Simulation summary

NdCdMg2 (space group No. 225)
functional: MACE-MPA-0 (machine-learned potential)
energy relative to the composition-weighted average of Mg3Nd and Cd3Nd in their Fm-3m forms: 8.010 meV atom⁻¹
Poisson's ratio from the Hill-averaged bulk and shear moduli: 0.224
speed of sound (longitudinal, polycrystalline): 3.866 km s⁻¹
isotropic aggregate VS: 2.305 km s⁻¹
Debye temperature from elastic wave velocities: 263.8 K